First-principles data

Al_1 on bare monoclinic HfO$_{2}$($\bar{1}$11) | transition-state theory on rev-vdW-DF2 with r2SCAN+rVV10's prefactor (remark: the same calculation in r2SCAN+rVV10 missed its lab check on barriers) | adatom hop rate per path along the second-easiest diffusion direction at 25 °C: 0.00030 s⁻¹ | adatom hop rate per path along the second-easiest diffusion direction at 100 °C: 0.63 s⁻¹ | adatom hop rate per path along the second-easiest diffusion direction at 250 °C: 4000 s⁻¹ | adatom hop rate per path along the second-easiest diffusion direction at 400 °C: 520000 s⁻¹
gas-phase reaction SiH$_{3}$N(CH$_{3}$)$_{2}$ + PH$_{3}$ → PH$_{2}$SiH$_{3}$ + HN(CH$_{3}$)$_{2}$ | r2SCAN-D4//ωB97X-D3(BJ) (remark: the same calculation in ωB97M-V missed its lab check on activation energies) | 298 K activation enthalpy for the singlet channel measured from the separated-reactant asymptote: 117.2 kJ/mol
hexagonal La2O3 [P-3m1], Al on La's site next to Y on La's site, charge -1, spin 1/2, about Cs symmetry, nucleus: Y with 7 O at 2.20 to 2.99 Å and 1 Al at 3.19 Å, part of the defect and with the most spin | HSE06 (remark: the isotropic part lacks core polarization) | ⁸⁹Y isotropic hyperfine coupling constant: -8.24 MHz | axial component b of the ⁸⁹Y hyperfine tensor (where A∥ = a + 2b): -1.13 MHz
HfSiO$_{4}$ (hafnium(IV) silicate) [I4$_{1}$/amd], complex formed by hafnium-site titanium and silicon-site aluminum (Ti$_{Hf}$–Al$_{Si}$), charge +2, spin 3/2, about C1 symmetry, nucleus: Hf with 8 O at 2.05 to 2.31 Å, 4.05 Å from the atom with the most spin | DD-PBE0 on HSE06 geometries | spin density integrated over the atom's Voronoi cell: -0.014 electrons
transition state of the gas-phase addition MoO2(acac)2 + NH3 → Mo(NH2O)(acac)2(OH), singlet path, step 1 of 2; acac: acetylacetonate | ωB97X-D3(BJ) | length of the H–N bond that is cleaved in the reaction: 1.03 angstrom | H–N Mayer BO (bond cleaved in the reaction): 0.94 | H-O internuclear distance for the bond formed in going from reactants to products: 2.13 angstrom | Mayer bond order of the new H–O bond made by the reaction: 0.00 | N-O internuclear distance for the bond formed in going from reactants to products: 3.69 angstrom | Mayer bond order of the new N–O bond made by the reaction: 0.00
rearranged amorphous Al$_{2}$O$_{3}$ with OH, then modified by replacing OH with F (5.4 per nm²), recoil ejection of AlF from the surface, kick along the outward normal to the group AlF as a whole with ligands that it shared with its neighbours, which has 3 Al-O and 1 F-Al bonds to the surface and whose Al lies 2.24 Å below the highest atom, 1.11 nm² cell at 0 K | PBEsol on r2SCAN geometries (remark: not checked against measurements; a learned potential made the glass) | frozen-fragment dissociation energy for loss of neutral AlF: 11.16 eV
rutile titanium(IV) oxide, titanium-site osmium (Os$_{Ti}$), charge +3, spin 1/2, about D2h symmetry, nucleus: O with 1 Os at 1.88 Å and 2 Ti at 2.07 to 2.09 Å, 1.88 Å from the atom with the most spin, mean of 4 alike | r2SCAN on HSE06 geometries (remark: in a test radical the isotropic part was over 25% off the all-electron value) | ¹⁷O A$_{iso}$: -8.38 MHz | ¹⁷O dipolar hyperfine coupling T (A∥ = a$_{iso}$ + 2T): -13.5 MHz
β-Si3N4(0001) with 6.0 OH and 6.0 NH per nm², intact adsorbed AlEt3, coverage 0.67 per nm² | r2SCAN on r2SCAN+rVV10 geometries (remark: the surface is metastable, as it has a lower form) | change in vacuum level on adsorption (after minus before): 0.11 eV
SiH$_{3}$Cl* ⟶ SiH$_{2}$Cl* + H* on a 17.7 nm⁻² Pt-precovered, Si-terminated PtSi(011) surface (b < a < c), 1.58 nm² cell | harmonic transition-state theory on RPBE//rev-vdW-DF2 (remark: an adsorbed state may be short-lived; the path may rise further; only an estimate, as no saddle converged; further bonds break past the saddle) | 300 °C reverse rate constant per site at unit coverages, log10(k/s⁻¹): 1.3
a-InGaZnO (In:Ga:Zn = 2:1:2), In atom (bonded to 5 O; to 4 O without the defect; 3.96 Å from the defect) at interstitial H (charge -1; as H on metal; nearest metals In at 1.8 Å, In at 2.0 Å, Zn at 2.4 Å, Zn at 2.7 Å and In at 3.2 Å) | r2SCAN (remark: not checked against measurements; a learned potential made the glass; usually not the lowest form at this charge; without the cell's charged background, about 0.2 eV higher per unit of positive charge; with the core hole its sign may differ) | ΔE$_{B}$(In 1s, initial state) with respect to the pristine-film In average: -0.01 eV | In 1s binding energy shift without final-state effects, relative to the same atom in the absence of the defect: -0.15 eV
reaction of HF with GeF$_{3}$–OSiH$_{3}$ (model compound for oxidized SiGe) that cleaves the Ge–O linkage in aqueous solution, 3 further explicit waters, etchant at 1 mol/L, associative path | LC-ωPBE-D3(BJ)/SMD//B3LYP-D4 (remark: this method missed its lab check) | relative Gibbs energy of intermediate 1 (adduct, 25 °C, separated reactants = 0): -21.8 kJ/mol | Gibbs free energy of TS2 (Ge–O bond formation with H transfer) relative to the separated reactants at 25 °C: -13.6 kJ/mol
α-quartz silicon(IV) oxide [P3$_{2}$21], complex formed by a potassium interstitial and silicon-site boron (K$_{i}$–B$_{Si}$), charge +1, spin 1/2, about C1 symmetry, nucleus: K with 7 O at 2.44 to 2.93 Å, part of the defect, 2.44 Å from the atom with the most spin | PBEsol on HSE06 geometries | ³⁹K nuclear quadrupole coupling constant (NQCC), eQV_zz/h: 3.67 MHz | spin density integrated over the atom's Voronoi cell: -0.001 electrons